[PBEsol] 4H-SiC, La atom occupying a C lattice site, 4H, La substituting for C(h) in an off-center geometry, charge +2, 1 unpaired electron (remark: from a small supercell, whose images affect the defect strongly; sensitive to a small gap between the defect's levels): La–Si stretching force constant for the nearest Si among the neighbors of La and of its initial site = 9.7 eV/Å², La–C stretching force constant for the nearest C among the neighbors of La and of its initial site = 2.8 eV/Å², spring constant for stretching between lanthanum and the 2nd closest carbon atom adjacent to it or to its initial position = 2.5 eV/Å², spring constant for stretching between lanthanum and the 2nd closest silicon atom adjacent to it or to its initial position = 8.1 eV/Å², longitudinal spring constant between lanthanum and its 3rd nearest silicon atom among the neighbors of its relaxed and initial positions = 8.1 eV/Å², longitudinal spring constant between lanthanum and its 3rd nearest carbon atom among the neighbors of its relaxed and initial positions = 1.7 eV/Å²